Calculated properties

r²SCAN gives V3Cr3W2 [#166] (remark: doubtful) a mixing enthalpy with respect to Im-3m V3W5 and Im-3m V3Cr5 of 48.33 meV atom⁻¹.

SG4 gives chlorine on the tellurium site (ClTe) in a sheet of Sc2PTe2 (7.14% Cl) a DOS within ~0.4 eV of E_F of 0.438 states/eV per atom.

DSH gives neutral antisite thallium on the tantalum sublattice (TlTa) in Fr2TlTaO4 [#44] (32-atom cell) (remark: doubtful) a calculated largest gap near E_F of 2.834 eV and a calculated E_LUMO − E_HOMO of 2.834 eV.

r²SCAN predicts that the Fe2CoNi3 (100) surface [#65] (5.2 Å film) has a magnetic moment of 1.70 μB/atom.

r²SCAN+SOC gives magnesium on the titanium site (MgTi) (site 3 of 3) in HfTi3Al2C2 [#156] (1 in 12) a substitutional energy of 2.43 eV.

PBEsol predicts that the ordered Cd0.5Hg0.5Te (100) surface [#62] (11.6 Å film) has a γ_surf of 0.21 J/m2.

MACE-MPA-0 (machine-learned potential) gives W5TaMo3 [#44] a polycrystalline transverse sound velocity of 2.928 km/s and an elastic Debye temperature θ_D of 386.5 K.

r²SCAN gives the CaTl3 (111) surface [#221] (16.5 Å film) a workfunction of 3.51 eV.

r²SCAN+D3(BJ)-ATM predicts that a neutral Cd-on-Hg antisite in Cd2HgSe3 [P21] (24-atom cell, from the pure elements) (remark: doubtful: it includes the strain energy of another functional's geometry) has an energy of formation of -1.01 eV.

PET-MAD-S 1.6 (machine-learned potential) predicts that lead on the zinc site (PbZn) in chalcopyrite ZnSiAs2 (1 in 10) has a substitutional energy of 2.12 eV.

LDA predicts that yttrium on the calcium site (YCa) in Ca2MgCu4Si3 [#21] (1 in 6) has a DOS within ~0.4 eV of E_F of 0.416 states/eV per atom.

HSE06 predicts that a (100) slab of Ni3Ge (about 9 Å thick) has a DOS within ~0.2 eV of E_F of 0.383 states/eV per atom.

HSE12s predicts that a 2D sheet of Sb6S4Se2Te3 [#8] (1 layer) (remark: doubtful) has an E_vac − E_CBM of 4.30 eV.

r²SCAN predicts that the Mg2Sc3Ni2 (110) surface [#65] (10.8 Å film) has a magnetic moment of 0.12 μB/atom.

HSE06 gives Cr substituting for In in hexagonal InGaO3 [P63/mmc] (1 in 6) a calculated E_LUMO − E_HOMO of 2.994 eV, a M_tot per cell of 3 μB and a highest spin magnetic moment among all atomic sites of 2.670 μB.

LDA predicts that Sr2CaMg3 [P4/mmm] (remark: doubtful: it includes the strain energy of another functional's geometry) has an E_form of -0.06 eV/atom.

r²SCAN+D3(BJ)-ATM predicts that gallium on the magnesium site (GaMg) (site 1 of 2) in HP-clinoenstatite MgSiO3 (1 in 12) has a M_tot per cell of 1 μB and a highest spin magnetic moment among all atomic sites of 0.270 μB.

HSE06 gives BeHg6Te7 [R3] a calculated largest gap near E_F of 0.418 eV and a calculated E_LUMO − E_HOMO of 0.418 eV.

PET-OMat-S (machine-learned potential) gives HfTa2NbN4 [P3m1] (remark: without LO-TO splitting) a highest Γ-point phonon frequency of 648 cm⁻¹.

HSE06 gives a (100) slab of Au2Cu8Ge (about 13 Å thick (on the ordered crystal's own axes), with Pt for the outermost Au) a DOS within ~0.2 eV of E_F of 0.253 states/eV per atom.

r²SCAN+SOC predicts that a neutral interstitial hydrogen atom (H_i) in La3GeN [#12] (30-atom cell) has a DOS within ~0.4 eV of E_F of 0.650 states/eV per atom.

r²SCAN predicts that a neutral molybdenum vacancy defect (VMo) in Mo3Ru [#223] (32-atom cell) has a DOS within ~0.4 eV of E_F of 0.981 states/eV per atom.

r²SCAN gives Ga2B2P3Sb [P1] a calculated largest gap near E_F of 0.682 eV and a calculated E_LUMO − E_HOMO of 0.682 eV.

MACE-MPA-0 (machine-learned potential) predicts that Mn3CoFe6Ni6 [I4mm] has a K_0 of 151 GPa.

HSE06 predicts that B2NP [#31] has a lattice constant a of 2.865 Å, a unit-cell edge length b of 5.055 Å, a unit cell dimension c of 4.715 Å, a density ρ of 3.239 g/cm^3, a ⟨d_NN⟩ of 1.671 Å and a shortest interatomic distance d_min of 1.570 Å.

MS-PBEl gives Y2ScN3 [#71] (remark: doubtful: it includes the strain energy of another functional's geometry) an E_form of -1.72 eV/atom.

HSE06 gives a (010) slab of FeCo2B (about 10 Å thick, with Pd for the outermost Co) a DOS within ~0.2 eV of E_F of 0.151 states/eV per atom, a spin polarisation of the electronic states near the Fermi level of 51.18 % and a highest spin magnetic moment among all atomic sites of 3.170 μB.

PBEsol gives SrCuInS3 [#11] a volume per atom of 21.1 A^3/atom.

PBEsol gives a neutral aluminum vacancy defect (VAl) (next to 5 Al, 4 Co and 1 Sc) in ScCo4Al8 [#139] (26-atom cell, from the pure elements) (remark: doubtful: it relaxed to a cell whose proportions differ from the given one's by over 8%) an energy of formation of 2.24 eV.

PBEsol predicts that the Fe2CoB2 (101) surface [#127] (5.0 Å film) has a magnetic moment of 0.85 μB/atom.

SevenNet-l3i5 (machine-learned potential) predicts that Ba2CuAgF12 [#12] (remark: doubtful) has a maximum zone-centre phonon frequency ω_max of the modelled cell of 490.8 cm⁻¹ and a mixing enthalpy with respect to C2/m BaAgF6 and C2/m BaCuF6 of 3.624 meV atom⁻¹.

optB88-vdW predicts that Bi substituting for Y in Y2HfN3 [I4/mmm] (1 in 10) (remark: doubtful: it includes the strain energy of another functional's geometry) has a substitutional energy of 6.59 eV.